DFT results

Q: What does r2SCAN with spin-orbit coupling give for chalcopyrite zinc tin arsenide (I-42d)?
A: The inversion energy by r2SCAN (negative if inverted) is 0.30 eV.

Task: estimate the r2SCAN with spin-orbit coupling result for ScAsTe (Pnma).
Answer: inversion energy by r2SCAN (negative if inverted) 0.35 eV

Task: estimate the r2SCAN with spin-orbit coupling result for In2PbSe (I-42d).
Answer: inversion energy by r2SCAN (negative if inverted) -1.23 eV

Q: What does r2SCAN with spin-orbit coupling give for La2Mg6Sn3 (P-62m)?
A: The inversion energy by r2SCAN (negative if inverted) is -0.94 eV.